{"formula": "CaWO4", "sg": "I41/a", "xc": "r2SCAN0", "calculated energy band gap [eV]": 7.0}
{"formula": "monoclinic ScTbSe2", "sg": "C2/m", "case": "(3 1 -1) surface plane", "xc": "r²SCAN", "work function [eV]": 2.5}
{"formula": "hexagonal Ni5Si3", "sg": "P63/mcm", "xc": "r²SCAN", "formation enthalpy [eV atom⁻¹]": -0.5}
{"formula": "ilmenite-type LiNbO3", "sg": "R-3", "xc": "r2SCANh", "formation enthalpy [eV atom⁻¹]": -2.8, "experimental value": "LiNbO3 (R3c): formation enthalpy -1338 kJ/mol"}
{"formula": "hexagonal ScTlSe2", "sg": "P63/mmc", "case": "temperature: 300", "xc": "Boltzmann equation in r2SCAN", "average lattice thermal conductivity at room temperature from the Boltzmann transport equation with r2SCAN [W m-1 K-1]": 1.62, "worst-direction phonon thermal conductivity kph at room temperature (Boltzmann transport, r2SCAN) [W m-1 K-1]": 1.04, "ratio of maximum to minimum directional lattice thermal conductivity at room temperature from the Boltzmann transport equation with the r2SCAN functional": 1.85, "average frequency-normalised phonon linewidth at room temperature (Boltzmann transport, r2SCAN) [%]": 4.70, "wave-like tunneling fraction of the lattice thermal conductivity at room temperature from the Boltzmann transport equation with r2SCAN [%]": 6.00}
{"formula": "orthorhombic TiHfSi", "sg": "Fmmm", "xc": "r²SCAN", "ρ [g/cc]": 8.28, "cohesive energy (E_coh) [eV atom⁻¹]": 5.95, "electronic density of states at the Fermi level N(EF) [per eV per atom]": 0.412}
{"formula": "CaNbN2", "sg": "R-3m", "xc": "r²SCAN", "Ep,mid/Ep,max of the three principal plasma energies": 1, "solar absorptance of a flat surface [%]": 56, "light transmittance τv of a layer of thickness 10 nm under daylight illumination [%]": 59, "negative of the ratio of the real to the imaginary part of the permittivity at 633 nm": 0.00, "spectral reflectance at 633 nm [%]": 20, "polarization contrast in reflectance at 633 nm [points]": 3}
{"formula": "orthorhombic Ag5Ti2B2", "sg": "Pmmn", "case": "(0 0 1) surface plane", "xc": "r²SCAN", "work function [eV]": 4.1}
{"formula": "hexagonal Zn3AcAs3", "sg": "P63/mmc", "case": "temperature: 600", "xc": "PET-OMat, anharmonic (SCPH), on a structure that the potential relaxed and DFT didn't", "onset temperature of phonon stability (SCPH, ML potential) [K]": 970, "anharmonicity measure σ^A at 600 K without zero-point motion (SCPH, machine-learned potential)": 0.41}
{"formula": "rhombohedral In2S3", "sg": "R-3m", "xc": "r2SCAN+rVV10", "ρ [g/cc]": 4.83, "cohesive energy (E_coh) [eV atom⁻¹]": 3.64, "experimental value": "In2S3 (I41/amd): cohesive energy 3.45 eV per atom (heats of formation); In2S3 (β, I41/amd): density 4.613 g/cm³ (single crystal)"}
{"formula": "triclinic H2Se4O9", "sg": "P1", "xc": "r2SCAN+rVV10", "ρ [g/cc]": 3.71, "ΔE vs. competing phases [meV/atom]": 28, "cohesive energy (E_coh) [eV atom⁻¹]": 3.51}
{"formula": "monoclinic WScMgLiN4", "sg": "Pc", "xc": "r²SCAN", "remark": "without LO-TO splitting", "highest Γ-point phonon frequency [cm^-1]": 884}